Simulation summary

Crystal	Case	Theory	Remark	Ta 4f chemical shift with respect to TaF₅ vapour (solid's binding energy from the Fermi level, vapour's from the vacuum level) [eV]	ΔEB(Ta 4f) relative to the mean line inside the electrode [eV]
m-HfO₂(001) between two TaN(001) contacts	Ta atom (bonded to 4 N at 2.12 to 2.25 Å and 1 O at 2.28 Å; in the electrode's outer plane) in a stack	r2SCAN ΔSCF	atoms' shifts narrowly missed their lab check; one small model of the interface; the stack has a lower, rebuilt form	-12.12	-0.17